alpha-GaGeTe, conduction-band electrons
functional: HSE06+SOC
Seebeck coefficient (1e+18 cm⁻³ doping, 900 K): -520 μV/K
Seebeck coefficient (1e+19 cm⁻³ doping, 900 K): -418 μV/K
Seebeck coefficient (1e+20 cm⁻³ doping, 900 K): -226 μV/K
Seebeck coefficient (1e+21 cm⁻³ doping, 900 K): -65 μV/K

Ag$_{9}$GaS$_{6}$ in P1, No. 1, holes in the valence band
functional: r²SCAN+SOC
remark: The undoped crystal's own electrons and holes change the coefficient by 10 μV/K or more up to 10¹⁹ per cm³ at 600 K and up to 10²⁰ at 900 K, and the second set's often at heavier doping and lower temperature too. Those values, of which some even have their sign reversed, hang on the gap, and on giving electrons and holes the same relaxation time. r2SCAN usually makes a gap too narrow. HSE06 gives these bands a gap of 0.89 eV
Seebeck coefficient (1e+18 cm⁻³ doping, 900 K): -185 μV/K
Seebeck coefficient (1e+19 cm⁻³ doping, 900 K): -104 μV/K
Seebeck coefficient (1e+20 cm⁻³ doping, 900 K): 310 μV/K
Seebeck coefficient (1e+21 cm⁻³ doping, 900 K): 173 μV/K

Bi$_{3}$(TeO$_{6}$)(BO$_{3}$) in P6$_{3}$, No. 173, conduction-band electrons
functional: r²SCAN+SOC
Seebeck coefficient (1e+18 cm⁻³ doping, 900 K): -644 μV/K
Seebeck coefficient (1e+19 cm⁻³ doping, 900 K): -446 μV/K
Seebeck coefficient (1e+20 cm⁻³ doping, 900 K): -251 μV/K
Seebeck coefficient (1e+21 cm⁻³ doping, 900 K): -75 μV/K

NbIrSi in Pnma, No. 62, holes in the valence band
functional: HSE06+SOC
Seebeck coefficient (1e+18 cm⁻³ doping, 900 K): -3 μV/K
Seebeck coefficient (1e+19 cm⁻³ doping, 900 K): -3 μV/K
Seebeck coefficient (1e+20 cm⁻³ doping, 900 K): -2 μV/K
Seebeck coefficient (1e+21 cm⁻³ doping, 900 K): 7 μV/K

CuInSeS in Cc, holes
functional: r²SCAN+SOC
remark: The undoped crystal's own electrons and holes change the coefficient by 10 μV/K or more up to 10¹⁸ per cm³ at 300 K, up to 10¹⁹ at 600 K and up to 10²⁰ at 900 K, and the second set's often at heavier doping and lower temperature too. Those values, of which some even have their sign reversed, hang on the gap, and on giving electrons and holes the same relaxation time. r2SCAN usually makes a gap too narrow. HSE06 gives these bands a gap of 1.00 eV
Seebeck coefficient (1e+18 cm⁻³ doping, 900 K): -95 μV/K
Seebeck coefficient (1e+19 cm⁻³ doping, 900 K): 1 μV/K
Seebeck coefficient (1e+20 cm⁻³ doping, 900 K): 318 μV/K
Seebeck coefficient (1e+21 cm⁻³ doping, 900 K): 170 μV/K

PtSi3As2 in P1, electrons
functional: HSE06+SOC
Seebeck coefficient (1e+18 cm⁻³ doping, 900 K): -426 μV/K
Seebeck coefficient (1e+19 cm⁻³ doping, 900 K): -400 μV/K
Seebeck coefficient (1e+20 cm⁻³ doping, 900 K): -226 μV/K
Seebeck coefficient (1e+21 cm⁻³ doping, 900 K): -78 μV/K

Pd$_{5}$GaAs in P4/mmm, No. 123, holes in the valence band
functional: r²SCAN+SOC
remark: The undoped crystal's own electrons and holes change the coefficient by 10 μV/K or more up to 10²⁰ per cm³ at 300 K, up to 10²¹ at 600 K and up to 10²¹ at 900 K, and the second set's often at heavier doping and lower temperature too. Those values hang on the overlap, and on giving electrons and holes the same relaxation time. r2SCAN can close a real gap
Seebeck coefficient (1e+18 cm⁻³ doping, 900 K): 9 μV/K
Seebeck coefficient (1e+19 cm⁻³ doping, 900 K): 10 μV/K
Seebeck coefficient (1e+20 cm⁻³ doping, 900 K): 11 μV/K
Seebeck coefficient (1e+21 cm⁻³ doping, 900 K): 20 μV/K

AlGeTe in R-3m, holes
functional: HSE06+SOC
Seebeck coefficient (1e+18 cm⁻³ doping, 900 K): 538 μV/K
Seebeck coefficient (1e+19 cm⁻³ doping, 900 K): 342 μV/K
Seebeck coefficient (1e+20 cm⁻³ doping, 900 K): 163 μV/K

BiSc$_{3}$S$_{6}$ in P2$_{1}$/m, No. 11, holes in the valence band
functional: r²SCAN+SOC
Seebeck coefficient (1e+18 cm⁻³ doping, 900 K): 677 μV/K
Seebeck coefficient (1e+19 cm⁻³ doping, 900 K): 479 μV/K
Seebeck coefficient (1e+20 cm⁻³ doping, 900 K): 285 μV/K
Seebeck coefficient (1e+21 cm⁻³ doping, 900 K): 119 μV/K

Bi$_{3}$InSn$_{2}$Se$_{8}$ in C2/m, No. 12, holes in the valence band
functional: HSE06+SOC
Seebeck coefficient (1e+18 cm⁻³ doping, 900 K): -82 μV/K
Seebeck coefficient (1e+19 cm⁻³ doping, 900 K): -72 μV/K
Seebeck coefficient (1e+20 cm⁻³ doping, 900 K): 70 μV/K
Seebeck coefficient (1e+21 cm⁻³ doping, 900 K): 126 μV/K

BaMg$_{2}$FeH$_{8}$ in P$\bar{3}$m1, No. 164, conduction-band electrons
functional: HSE06+SOC
Seebeck coefficient (1e+18 cm⁻³ doping, 900 K): -702 μV/K
Seebeck coefficient (1e+19 cm⁻³ doping, 900 K): -504 μV/K
Seebeck coefficient (1e+20 cm⁻³ doping, 900 K): -308 μV/K
Seebeck coefficient (1e+21 cm⁻³ doping, 900 K): -128 μV/K

LaGaOSe$_{2}$ in Pca2$_{1}$, No. 29, conduction-band electrons
functional: HSE06+SOC
Seebeck coefficient (1e+18 cm⁻³ doping, 900 K): -642 μV/K
Seebeck coefficient (1e+19 cm⁻³ doping, 900 K): -444 μV/K
Seebeck coefficient (1e+20 cm⁻³ doping, 900 K): -250 μV/K
Seebeck coefficient (1e+21 cm⁻³ doping, 900 K): -102 μV/K